DFT results

Q: What does PET-MAD-S 1.6 (machine-learned potential) give for a neutral Ir vacancy defect in Ru3IrCu2Al6 [P4/mmm, No. 123] (48-atom cell, from the pure elements)?
A: The defect formation enthalpy ΔHf is 1.7 eV.